First-principles data

Task: estimate the DFT-r2SCAN result for Th2Pd2In in P4/mbm.
Answer: first moment of the normalized thorium partial phonon density of states 82 cm⁻¹, first moment of the normalized palladium partial phonon density of states 100 cm⁻¹ and first moment of the normalized indium partial phonon density of states 93 cm⁻¹

Q: What does DFT-r2SCAN give for AlCuNi2 in P4/mmm?
A: The resistivity at 300 K with current parallel to a is 11 μΩ-cm and the ρ (I ∥ c) at 300 K is 6.3 μΩ-cm.